When Ni at the Σ3 (112) symmetric tilt boundary with a [1-10] tilt axis in fcc copper (substitutional solute on the Cu site, 3.19 atoms nm⁻²) is calculated with PBEsol + Landauer transport (remark: the same calculation in r2SCAN missed its lab check on pure metals' clean boundaries; the solute hardly binds there; the solute's site lies off the boundary plane; may not be converged), the change in specific resistance relative to the clean grain boundary is 0.035 fΩ m², the specific resistance is 0.139 fΩ m², the average probability of electron reflection is 13.5 % and the Landauer conductance per unit area is 0.9758 ×10¹⁵ S/m².
When Ag at the symmetric Σ9 (114)[1-10] tilt GB in Mo (bcc) (substitutional solute on the Mo site, 4.75 atoms nm⁻²) is calculated with r²SCAN + Landauer transport (remark: this method missed its lab check on pure metals' clean boundaries; may not be converged), the change in specific resistance relative to the clean grain boundary is 0.241 fΩ m², the specific resistance is 1.13 fΩ m², the average probability of electron reflection is 58.2 % and the Landauer conductance per unit area is 0.5140 ×10¹⁵ S/m².
When the hcp Ru (11-21)[1-100] symmetrical tilt grain boundary containing Ta (substitutional solute on the Ru site, 1.19 atoms nm⁻²) is calculated with LAK + Landauer transport (remark: the same calculation in r2SCAN missed its lab check on pure metals' clean boundaries; may not be converged), the change in specific resistance relative to the clean grain boundary is 0.064 fΩ m², the specific resistance is 0.462 fΩ m², the average probability of electron reflection is 42.0 % and the Landauer conductance per unit area is 0.9099 ×10¹⁵ S/m².